Compound; Space group; Method; Volume per atom [Å3/atom]
ordered Sn0.25Ge0.5Si0.25; Cm, no. 8; SevenNet-l3i5 (machine-learned potential); 25.4
ordered Sn0.125Ge0.125Si0.75O2; C2/m, no. 12; DFT-PBE; 8.8
ordered Na2Se2.5S0.5; Cm, no. 8; vdW-DF-cx; 23.9
Al3Ga3As2P4; Cm, no. 8; PET-MAD-S 1.6 (machine-learned potential); 21.2
NbW3S4Se4; Cm, no. 8; rev-vdW-DF2; 19.6
Sn9Pb3O16; C222, no. 21; DFT-PBEsol; 17.4
ordered Ga0.5Al0.5P0.5Sb0.5; P3m1, no. 156; DFT-PBEsol; 24.5
Ta2W2CN3; P3m1, no. 156; DFT-PBEsol; 10.4
ordered Mg0.5Hg0.5Se; R3m, no. 160; AM05; 28.2
ordered In0.5Ga0.5Te; R-3m, no. 166; PET-OMat-S (machine-learned potential); 28.8
W2Ta2SeSTe6; Pm; WC; 24.1
chalcopyrite cadmium tin phosphide; -; r²SCAN+D3(BJ); 25.1